With PBEsol ΔSCF on r2SCAN geometries, we obtain for an Al atom (bonded to 5 O at 1.75 to 1.99 Å; bonded to the added O; 3.8 Å into the amorphous Al2O3 from the electrode's outer plane) at interstitial O (2.0 Å into the amorphous Al2O3 from the electrode's outer plane) in a stack of TaN(001)/a-Al$_2$O$_3$/TaN(001) stack with 4.8 extra O atoms per nm² (remark: atoms' shifts narrowly missed their lab check; one small model of the interface; the stack has a lower, rebuilt form; includes a wider rearrangement of the stack; atoms move off their sites; the frozen core made Al's shifts 12% off in test molecules) a core-level Al 2p binding-energy shift (relative to the same atom without the defect) of -0.68 eV, an initial-state part of the Al 2p shift (relative to the same atom without the defect) of -0.70 eV and a final-state (screening) part of the Al 2p shift (relative to the same atom without the defect) of 0.02 eV.
With r2SCAN ΔSCF on HSE06 geometries, we obtain for an Al atom (bonded to 1 F at 1.73 Å and 4 O at 1.80 to 1.96 Å; bonded to the added F; 1.7 Å into the amorphous Al2O3 from the interface) at an O vacancy with added F (charge +1; 1.4 Å into the amorphous Al2O3 from the interface) in a stack of amorphous-Al$_2$O$_3$/bixbyite-In$_2$O$_3$(001) stack (remark: atoms' shifts narrowly missed their lab check; one small model of the interface; the frozen core made Al's shifts 12% off in test molecules) a core-level Al 2p binding-energy shift (relative to the same atom without the defect) of 0.63 eV.
Calculations on an Al atom (bonded to 1 O at 1.85 Å and 6 Ti at 2.73 to 2.85 Å; bonded to the added O; 0.3 Å into the electrode from the electrode's outer plane) at interstitial O (1.2 Å outside the electrode's outer plane) in a stack of amorphous HfO2 between Ti3AlC(001) electrodes with PBEsol ΔSCF on r2SCAN geometries (remark: atoms' shifts narrowly missed their lab check; one small model of the interface; includes a wider rearrangement of the stack; the stack's own moments are left out; the frozen core made Al's shifts 12% off in test molecules) yield a core-level Al 2p binding-energy shift (relative to the same atom without the defect) of 0.56 eV, an initial-state part of the Al 2p shift (relative to the same atom without the defect) of 0.43 eV and a final-state (screening) part of the Al 2p shift (relative to the same atom without the defect) of 0.13 eV.
With r2SCAN ΔSCF, we obtain for Al on Zr's site next to Ga on Zr's site in monoclinic ZrO2 (space group P21/c) (charge 0, atom: Al with 6 O at 1.85 to 2.16 Å, part of the defect) (remark: such values missed their lab check, which had only other elements) a core-level Al 2p binding-energy shift (relative to Al on Zr's site at charge -1) of -0.34 eV, an initial-state part of the Al 2p shift (relative to Al on Zr's site at charge -1) of -0.38 eV and a final-state (screening) part of the Al 2p shift (relative to Al on Zr's site at charge -1) of 0.04 eV.
With HSE06 ΔSCF, we obtain for an Al atom (bonded to 4 O at 1.81 to 1.93 Å and 1 N at 1.84 Å; bonded to the added N; 3.4 Å into the amorphous Al2O3 from the interface) at an O vacancy with added N (charge 0; spin moment 1 μB; 5.2 Å into the amorphous Al2O3 from the interface) in a stack of amorphous Al2O3 on amorphous InGa3Zn2O8 (remark: atoms' shifts narrowly missed their lab check; one small model of the interface; the mean of any spin-split line; includes a wider rearrangement of the stack; the frozen core made Al's shifts 12% off in test molecules) a core-level Al 2p binding-energy shift (relative to the mean line inside the amorphous Al2O3 without the defect) of -0.53 eV.
With r2SCAN ΔSCF on HSE06+D3(BJ) geometries, we obtain for an Al atom (bonded to 4 O at 1.71 to 1.86 Å; 1.7 Å from the defect's centre; 1.9 Å into the amorphous Al2O3 from the interface) at an O dangling bond (backed by two Al) (charge -1; 1.6 Å into the amorphous Al2O3 from the interface) in a stack of 1L MoS$_2$ covered by amorphous Al$_2$O$_3$ (remark: atoms' shifts narrowly missed their lab check; one small model of the interface; the frozen core made Al's shifts 12% off in test molecules) a core-level Al 2p binding-energy shift (relative to the mean line inside the amorphous Al2O3 without the defect) of -1.64 eV.
Calculations on an Al atom (bonded to 3 O at 1.73 to 1.74 Å and 1 Cl at 2.18 Å; bonded to the added Cl; 3.9 Å into the amorphous Al2O3 from the interface) at an O vacancy with added Cl (charge +1; 2.1 Å into the amorphous Al2O3 from the interface) in a stack of amorphous Al$_2$O$_3$ film on amorphous InGaZnO$_4$ with PBEsol ΔSCF on HSE06 geometries (remark: atoms' shifts narrowly missed their lab check; one small model of the interface; includes a wider rearrangement of the stack; the frozen core made Al's shifts 12% off in test molecules) yield a core-level Al 2p binding-energy shift (relative to the same atom without the defect) of 0.69 eV, an initial-state part of the Al 2p shift (relative to the same atom without the defect) of 0.79 eV and a final-state (screening) part of the Al 2p shift (relative to the same atom without the defect) of -0.10 eV.
With HSE06 ΔSCF on r2SCAN geometries, we obtain for a Re substitutional on Al in wurtzite aluminum nitride (space group P6$_3$mc, #186) (charge +4, atom: Al with 4 N at 1.85 to 2.07 Å, 3.2 Å from the defect) (remark: such values missed their lab check, which had only other elements) a core-level Al 2p binding-energy shift (relative to the perfect crystal) of 2.22 eV.
Calculations on an Al atom (bonded to 1 H at 1.64 Å and 3 O at 1.74 to 1.78 Å; bonded to the added H; 0.2 Å into the amorphous Al2O3 from the interface) at an O vacancy with added H (charge -1; 0.3 Å into the amorphous HfO2 from the interface) in a stack of amorphous HfO$_2$ film on amorphous Al$_2$O$_3$ with HSE06 ΔSCF (remark: atoms' shifts narrowly missed their lab check; one small model of the interface; includes a wider rearrangement of the stack; the frozen core made Al's shifts 12% off in test molecules) yield a core-level Al 2p binding-energy shift (relative to the same atom without the defect) of 0.06 eV.
Calculations on an Al atom (bonded to 4 O at 1.77 to 1.87 Å and 1 P at 2.64 Å; bonded to the added P; 1.5 Å into the amorphous Al2O3 from the interface) at a Si dangling bond (backed by two Si and one O) with P in place of the Si (charge -2; 0.5 Å into the Si from the interface) in a stack of Al$_2$O$_3$ layer on the (001) surface of silicon with HSE06 ΔSCF (remark: atoms' shifts narrowly missed their lab check; one small model of the interface; includes a wider rearrangement of the stack; the defect has rebonded away from its first site; the frozen core made Al's shifts 12% off in test molecules) yield a core-level Al 2p binding-energy shift (relative to the mean line inside the amorphous Al2O3 without the defect) of -2.13 eV.
Calculations on a Sn substitutional on Ga complexed with an Al substitutional on Ga in hexagonal gallium nitride (charge +1, atom: Al with 4 N at 1.87 to 1.91 Å, part of the defect) with HSE06 ΔSCF on r2SCAN geometries (remark: such values missed their lab check, which had only other elements) yield a core-level Al 2p binding-energy shift (relative to Al on Ga's site at charge 0) of 0.44 eV.
With r2SCAN ΔSCF, we obtain for a Cu substitutional on Al in rhombohedral perovskite lanthanum aluminate (charge +2, atom: Al with 6 O at 1.86 to 1.99 Å, 3.9 Å from the defect) (remark: such values missed their lab check, which had only other elements; the ground state's spin is unsure; less sure, as charge may have moved towards the hole) a core-level Al 2p binding-energy shift (relative to the perfect crystal) of 0.21 eV and a final-state (screening) part of the Al 2p shift (relative to the perfect crystal) of -0.11 eV.
With HSE06 ΔSCF, we obtain for an Al atom (bonded to 4 N at 1.84 to 2.21 Å; 2.7 Å from the defect's centre; 3.4 Å into the Al0.25Ga0.75N from the interface at the Ga face (0001) of GaN) at an N vacancy (charge +3; 6.1 Å into the Al0.25Ga0.75N from the interface at the Ga face (0001) of GaN) in a stack of commensurately strained Al$_{0.25}$Ga$_{0.75}$N on (0001) GaN (remark: atoms' shifts narrowly missed their lab check; one small model of the interface; the alloy is an ordered stand-in; the frozen core made Al's shifts 12% off in test molecules) a core-level Al 2p binding-energy shift (relative to the mean line inside the Al0.25Ga0.75N without the defect) of 1.60 eV.